amorphous InZnO_x (In/Zn = 1/5), O atom (bonded to 4 Zn; 3.86 Å from the defect) at an O vacancy (charge +2; the missing O was bonded to 4 Zn; nearest metals Zn at 1.9 Å, Zn at 2.2 Å, Zn at 2.5 Å, Zn at 2.5 Å and Zn at 3.3 Å)
functional: LAK on r2SCAN geometries
remark: such values missed their lab check; a learned potential made the glass
quadrupole coupling C_Q of ¹⁷O: 3.83 MHz

amorphous InGaO_x (In/Ga = 1/5), O atom (bonded to 3 Ga; 2.31 Å from the defect) at an O vacancy (charge +2; the missing O was bonded to 4 Ga; nearest metals Ga at 2.1 Å, Ga at 2.3 Å, Ga at 2.4 Å, Ga at 2.7 Å and Ga at 3.1 Å)
functional: HSE06 on r2SCAN geometries
remark: such values missed their lab check; a learned potential made the glass; includes a lasting rearrangement of the glass
quadrupole coupling C_Q of ¹⁷O: 6.46 MHz

amorphous In-Ga-Zn oxide (In:Ga:Zn = 3:2:1), O atom (bonded to 2 In, 1 Ga and 1 Zn at 1.83 to 2.20 Å), defect-free, quenched sample 4
functional: HSE06 on r2SCAN geometries
remark: such values missed their lab check; a learned potential made the glass
quadrupole coupling C_Q of ¹⁷O: -2.94 MHz

amorphous InGaO_x (In/Ga = 3/1), O atom (bonded to 1 In and 2 Ga at 1.90 to 2.08 Å), no defects, quench #7
functional: HSE06 on r2SCAN geometries
remark: such values missed their lab check; a learned potential made the glass
quadrupole coupling C_Q of ¹⁷O: 5.20 MHz

amorphous GaZnO_x (Ga/Zn = 2/1), O atom (bonded to 2 Ga and 1 Zn; 2.59 Å from the defect) at interstitial H (charge -1; as H on metal; nearest metals Ga at 1.6 Å, Ga at 2.5 Å, Ga at 2.9 Å, Ga at 3.0 Å and Ga at 3.2 Å)
functional: DFT (r2SCAN)
remark: such values missed their lab check; a learned potential made the glass; usually not the lowest form at this charge
quadrupole coupling C_Q of ¹⁷O: 4.89 MHz
field-gradient asymmetry η: 0.46

amorphous phase of In-Ga-Zn-O with 4:1:1 cation stoichiometry, O atom (bonded to 2 In and 2 Ga; 2.88 Å from the defect) at interstitial H (charge +1; as a hydroxyl; nearest metals In at 2.5 Å, In at 2.6 Å, In at 2.6 Å, In at 2.7 Å and Ga at 2.8 Å)
functional: LAK on r2SCAN geometries
remark: such values missed their lab check; a learned potential made the glass
quadrupole coupling C_Q of ¹⁷O: 0.94 MHz

amorphous InZnO_x (In/Zn = 5/1), O atom (bonded to 4 In at 2.13 to 2.32 Å), no defects, quench #5
functional: HSE06 on r2SCAN geometries
remark: such values missed their lab check; a learned potential made the glass
quadrupole coupling C_Q of ¹⁷O: -3.52 MHz

amorphous In-Ga-Zn oxide (In:Ga:Zn = 2:1:2), O atom (bonded to 4 In at 2.19 to 2.41 Å), defect-free, quenched sample 5
functional: DFT (r2SCAN)
remark: such values missed their lab check; a learned potential made the glass
quadrupole coupling C_Q of ¹⁷O: -2.60 MHz
field-gradient asymmetry η: 0.59

amorphous GaZnO_x (Ga/Zn = 1/1), O atom (bonded to 1 Ga and 2 Zn at 1.82 to 1.97 Å), no defects, quench #8
functional: DFT (r2SCAN)
remark: such values missed their lab check; a learned potential made the glass
quadrupole coupling C_Q of ¹⁷O: 5.25 MHz
field-gradient asymmetry η: 0.32

In2O3 with an amorphous structure, O atom (bonded to 3 In; to 4 In without the defect; 1.66 Å from the defect) at an O vacancy (charge +2; the missing O was bonded to 3 In; nearest metals In at 2.3 Å, In at 2.4 Å, In at 3.3 Å, In at 3.4 Å and In at 4.0 Å)
functional: DFT (r2SCAN)
remark: such values missed their lab check; a learned potential made the glass; includes a lasting rearrangement of the glass
quadrupole coupling C_Q of ¹⁷O: 5.06 MHz
field-gradient asymmetry η: 0.22

amorphous InZnO_x (In/Zn = 1/2), O atom (bonded to 1 In and 3 Zn at 1.93 to 2.18 Å), no defects, quench #5
functional: DFT (r2SCAN)
remark: such values missed their lab check; a learned potential made the glass
quadrupole coupling C_Q of ¹⁷O: -2.85 MHz
field-gradient asymmetry η: 0.29

amorphous phase of In-Ga-Zn-O with 1:4:1 cation stoichiometry, O atom (bonded to 2 Ga and 2 Zn; 2.64 Å from the defect) at an O vacancy holding one H (charge +1; as H on metal; the missing O was bonded to 1 In, 1 Ga and 2 Zn; nearest metals Zn at 1.9 Å, Zn at 1.9 Å, In at 2.2 Å, Ga at 2.5 Å and Ga at 3.6 Å)
functional: LAK on r2SCAN geometries
remark: such values missed their lab check; a learned potential made the glass
quadrupole coupling C_Q of ¹⁷O: 4.16 MHz